Computed values

CrRh8 (space group I4/mmm, #139), neutral point defect v_Rh (next to 2 Cr and 10 Rh), 27-atom cell
functional: DFT-HSE06
average DOS within approximately ±0.4 eV of the Fermi level: 0.835 states/eV per atom

AgGa2AsSe2 (space group I-4m2), (100) surface, 6.0 Å film
functional: vdW-DF3-opt2
remark: doubtful: it includes the strain energy of another functional's geometry
γ_surf: 0.6 J/m2

NaAgAl2Se4 (space group I-4)
functional: DFT-HSE06
computed electronic band gap: 2.8 eV

TiMoS2Se2 (space group Pm)
functional: DFT-r2SCAN
average DOS within approximately ±0.4 eV of the Fermi level: 0.224 states/eV per atom

V2TiMoS8 (space group Pmm2, #25)
functional: PBEsol+DMFT
long-time d-shell moment in the paramagnet (maximum over sites): 0.670 μ_B
largest instantaneous d-electron local moment: 1.834 μ_B

Mg4In3 (space group P63/m), (0001) surface, 5.3 Å film
functional: HISS
computed electronic band gap: 0.0 eV

La5GaAl2 (space group I4/mcm, #140)
functional: DFT-HSE06
average DOS within approximately ±0.4 eV of the Fermi level: 0.811 states/eV per atom

TeSe2, neutral point defect v_Se in a sheet, 36-atom cell
functional: DFT-PBEsol
computed largest energy gap near the Fermi level: 0.528 eV
computed HOMO-LUMO energy gap ΔEHL: 0.528 eV

ScZr3S (space group Pm-3m, #221)
functional: DFT-PBEsol
incompressibility: 110 GPa

Ti4Pt4GeSi3 (space group R3m, #160), neutral point defect v_Si (site 3 of 3), 36-atom cell
functional: DFT-r2SCAN
average outward displacement of the defect's nearest neighbors: 0.078 angstrom
maximum host-atom displacement: 0.088 angstrom

La2PdCuGe2 (space group P-6m2, #187), neutral point defect Pd_i, 24-atom cell
functional: DFT-HSE06
average DOS within approximately ±0.4 eV of the Fermi level: 0.382 states/eV per atom

NiAgIn4 (space group P4/mmm, #123)
functional: r2SCAN+rVV10
average DOS within approximately ±0.4 eV of the Fermi level: 0.378 states/eV per atom